Computed values

Compound  Case  Theory  Remark  Shift of the vacuum level from the unmodified surface, relative to the potential deep in the slab [eV]
a rearranged form of bare β-Ga2O3(010), after replacing 5.1 O per nm² by 2 Cl each  1.37 nm² cell  r2SCAN+rVV10  a rebuilt layer, which a real surface needn't reach  0.22
bare buckled-dimer Si(100), p(2×2) cell, following bromine adsorption to 6.8 × 10¹⁴ cm⁻²  1.18 nm² surface cell  HSE06//r2SCAN+rVV10  r2SCAN+rVV10 missed its lab check on level shifts  0.51
AlN(10-10), with one F on each top Al and one H on each top N, after adsorbing 1.1 HF per nm²  0.93 nm² cell  r2SCAN+rVV10  -  0.02
structurally rearranged fluorine-bearing amorphous Al2O3 with 3.6 oxygen atoms per square nanometer each replaced by 2 F  1.11 nm² surface cell  r2SCAN+rVV10  a rebuilt layer, which a real surface needn't reach; one patch of a glass that a learned potential made  0.30
initially clean Ge(100)-p(2×2) with buckled dimers after adsorption of 1.6 HCl molecules per nm²  1.28 nm² surface cell  HSE06//r2SCAN+rVV10  r2SCAN+rVV10 missed its lab check on level shifts  0.56
initially bare amorphous HfO2, after replacing 0.8 O per nm² by 2 F each  1.20 nm² cell  HSE06//r2SCAN+rVV10  one patch of a glass that a learned potential made  0.32
initially clean m-ZrO2(-111) with an adsorbed HCl density of 10.5 × 10¹⁴ cm⁻²  1.33 nm² surface cell  r2SCAN+rVV10  a rebuilt layer, which a real surface needn't reach  0.62
β-Si3N4(10-10) after adsorption of 3.0 chlorine atoms per nm² on the clean surface  1.32 nm² surface cell  rev-vdW-DF2//r2SCAN+rVV10  a rebuilt layer, which a real surface needn't reach  -0.08
originally adsorbate-free amorphous InGaZnO4 following oxygen-to-fluorine exchange (1.7 O removed per nm², 2 F added per O removed)  1.16 nm² surface cell  r2SCAN+rVV10  one patch of a glass that a learned potential made  0.17
rearranged hydroxyl-terminated (OH) hexagonal La2O3(0001) slab in which Cl atoms replace 2.5 OH groups per nm²  1.20 nm² surface cell  rev-vdW-DF2//r2SCAN+rVV10  -  1.21
α-quartz SiO2(0001) with an initial geminal silanol density of 9.7 OH nm⁻², following HF adsorption at 5.6 nm⁻²  1.44 nm² surface cell  RPBE//r2SCAN+rVV10  -  -0.09
(0001) surface of 4H-polytype SiC after F displaces 12.2 OH per nm² from an adlayer of one OH on each top Si  0.98 nm² surface cell  RPBE//r2SCAN+rVV10  a rebuilt layer, which a real surface needn't reach; on the hexagonally stacked one of this polytype's two terraces; r2SCAN+rVV10 missed its lab check on level shifts; the starting surface has a lower form  2.48
bixbyite-type In2O3(111) with 1.7 HCl per nm² adsorbed on the clean surface  1.78 nm² surface cell  RPBE//r2SCAN+rVV10  -  0.00
hydroxylated rutile SnO2(110), with 4.7 terminal OH and 4.7 bridging OH per nm², after replacing 7.0 OH per nm² by Cl  1.29 nm² surface cell  HSE06//r2SCAN+rVV10  sensitive to the slab's thickness  1.09
slab of GaN(0001) passivated with OH on ¾ of its uppermost Ga atoms and H2O on the remaining ¼, after one-for-one replacement of OH by Br to a coverage of 1.0 Br/nm²  1.05 nm² surface cell  r2SCAN+rVV10  the polar slab has an unscreened field; the starting surface has a lower form  0.12
initially bare wurtzite ZnO(10-10) after replacing 8.9 O per nm² by 2 F apiece  1.34 nm² surface cell  RPBE//r2SCAN+rVV10  -  1.72
TiO2(110) (rutile, initially clean) + 5.2 HCl(ads) per nm²  1.15 nm² surface cell  rev-vdW-DF2//r2SCAN+rVV10  a rebuilt layer, which a real surface needn't reach; sensitive to the slab's thickness  0.39
fluorinated MgO(111) surface (13.1 bridging F/nm²) after substitution of 1.1 O/nm² with 2 F per O  0.92 nm² surface cell  r2SCAN+rVV10  a rebuilt layer, which a real surface needn't reach  1.22
single-layer MoS2 with 8.6 adsorbed O atoms per nm²  1.40 nm² surface cell  rev-vdW-DF2//r2SCAN+rVV10  a rebuilt layer, which a real surface needn't reach  1.10